Computed values

1. Si dangling bond with three Si back-bonds in the near-interface region of Si(001) covered by HfSiO₄, 0.6 Å into the Si from interface 1, the upper (001) face of Si against HfSiO4, total charge 0, reaction: Si-H + HF → Si-F + H2: HISS (remark: one path at one site in one model; not checked against measurements) energy of the reaction's starting structure, taking the isolated uncharged passivated site plus HF in vacuum as zero -0.24 eV, transition state (TS) energy with the non-interacting neutral passivated defect and HF gas molecule as the reference 1.30 eV, E_final − [E(isolated neutral passivated site) + E(HF, gas)] -0.50 eV, ΔE_rxn (separated reactants → separated products) -0.68 eV
2. Si dangling bond with three Si back-bonds in the near-interface region of Si(001) covered by HfO₂, 0.6 Å into the Si from interface 1, the upper (001) face of Si against HfO2, total charge 0, reaction: Si-H + HF → Si-F + H2: HISS (remark: one path at one site in one model; an end point may not be fully relaxed; not checked against measurements) energy of the reaction's starting structure, taking the isolated uncharged passivated site plus HF in vacuum as zero 0.20 eV, ΔE_rxn (separated reactants → separated products) -0.66 eV